| formula | case | functional | remark | ΔEf (charge 0) [eV] |
|---|---|---|---|---|
| interstitial H2O (molecular or as 2 OH) in amorphous InGaZnO₄ quenched at 270 K/ps | at a site beside a void where it rests at charge 0 as two hydroxyls, with O bonded to Ga at 1.99 Å, Zn at 2.02 Å, Zn at 2.03 Å, and O bonded to Ga at 2.03 Å, In at 2.26 Å, In at 2.46 Å, Fermi level at the conduction band minimum, against water vapour | DD-PBE0 | a learned potential made the glass; not checked against measurements, and a related check on crystals missed; without dispersion; one site in one model | -1.39 |